Computed values

Calculations on B4ReU (space group Pbam, orthorhombic) with DFT (r2SCAN) yield an average net Bader charge per U atom of 1.69 e, an average net Bader charge per Re atom of 0.31 e and an average net Bader charge per B atom of -0.50 e.
With DFT (r2SCAN), we obtain for Sr2CuAgN (space group P4/mmm) an average net Bader charge per Sr atom of 1.33 e, an average net Bader charge per Cu atom of 0.11 e, an average net Bader charge per Ag atom of -1.17 e and an average net Bader charge per N atom of -1.61 e.
Calculations on Ga5LaRu2 (space group Immm, orthorhombic) with DFT (r2SCAN) yield an average net Bader charge per La atom of 1.53 e, an average net Bader charge per Ru atom of -0.97 e and an average net Bader charge per Ga atom of 0.08 e.
Calculations on Pd8Al (space group I4/mmm) with DFT (r2SCAN) yield an average net Bader charge per Pd atom of -0.24 e and an average net Bader charge per Al atom of 1.88 e.
Calculations on Cd3SeTe2 (space group Cc, monoclinic) with r2SCAN+rVV10 yield an average net Bader charge per Cd atom of 0.68 e, an average net Bader charge per Te atom of -0.61 e and an average net Bader charge per Se atom of -0.81 e.
With DFT (r2SCAN), we obtain for YHfRh (space group Pnma) an average net Bader charge per Y atom of 1.53 e, an average net Bader charge per Hf atom of 1.13 e and an average net Bader charge per Rh atom of -2.66 e.
With DFT (r2SCAN), we obtain for body-centered cubic Mo an average net Bader charge per Mo atom of 0.00 e.
With DFT (r2SCAN), we obtain for YRu2Ge2 (space group I4/mmm) an average net Bader charge per Y atom of 1.80 e, an average net Bader charge per Ru atom of -0.69 e and an average net Bader charge per Ge atom of -0.21 e.
With DFT (r2SCAN), we obtain for Ga2MnTa6 (space group P-62m, hexagonal) an average net Bader charge per Ta atom of 0.58 e, an average net Bader charge per Mn atom of -1.24 e and an average net Bader charge per Ga atom of -1.11 e.
With DFT (r2SCAN), we obtain for Ra2YAg5S6 (space group C2/m) an average net Bader charge per Ag atom of 0.33 e, an average net Bader charge per Ra atom of 1.52 e, an average net Bader charge per Y atom of 2.04 e and an average net Bader charge per S atom of -1.13 e.
Calculations on CFeNa2O7P (space group P2_1/m, monoclinic) with r2SCAN+U yield an average net Bader charge per Na atom of 0.90 e, an average net Bader charge per Fe atom of 1.98 e, an average net Bader charge per C atom of 2.38 e, an average net Bader charge per P atom of 3.88 e and an average net Bader charge per O atom of -1.43 e.
With DFT (r2SCAN), we obtain for CIrMgNi2 (space group P4/mmm, tetragonal) an average net Bader charge per Mg atom of 1.62 e, an average net Bader charge per Ni atom of 0.05 e, an average net Bader charge per Ir atom of -0.69 e and an average net Bader charge per C atom of -1.04 e.